Simulation summary

| Compound | Method | Remark | Rate per path of descending the step by a hop (25 °C) [s⁻¹] | Rate per path of descending the step by a hop (100 °C) [s⁻¹] | Rate per path of descending the step by a hop (250 °C) [s⁻¹] | Rate per path of descending the step by a hop (400 °C) [s⁻¹] |
|---|---|---|---|---|---|---|
| lone copper adatom at a B step on Cu(111) whose edge has germanium in every second site | transition-state theory on RPBE with r2SCAN+rVV10's prefactor | the same calculation in r2SCAN+rVV10 missed its lab check on barriers; the added element's arrangement is assumed | 1.4e+07 | 1.5e+08 | 2.4e+09 | 1.1e+10 |